First-principles data

Within HSE06, NaTaO3 (Pm-3m) (on the lattice of NaUO3) (remark: doubtful) is found to have an average electron effective mass of 0.48 mₑ.

W2CoNiSi2 (R-3m) was studied in RPA@r2SCAN, where its ΔE_f equals 0.29 eV/atom.

tetragonal LaMnNP (P4/nmm, #129) (spins alternating (110) planes) was studied in r²SCAN, where its electronic density of states near the Fermi level (within about 0.4 eV) equals 0.409 states/eV per atom, its maximum local spin moment equals 1.920 Bohr magnetons and its E − E_FM (FM-initialized reference) equals 222.0 meV per Mn atom.

MgZn3O4 (Pm) (+0.75% uniaxial strain along [001]) was studied in PBEsol (remark: doubtful), where its ⟨ε_∞⟩ equals 4.415 and its n_∞ (orientational average) equals 2.101.